* N_O defect in melt-quenched amorphous InGaZnO₄ (quench rate: 270 K/ps), oxygen position formerly bound to one gallium (1.82 Å) and two indium atoms (2.14, 2.32 Å): HISS (remark: a learned potential made the glass; not checked against measurements, and a related check on crystals missed; one site in one model) O-vacancy filling reaction energy vs. ½N₂ (q_empty = 0, q_filled = -1, EF at CBM, favorable below zero) -0.12 eV, O-vacancy filling reaction energy vs. ½N₂ (q_empty = +2, q_filled = -1, EF at CBM, favorable below zero) -0.65 eV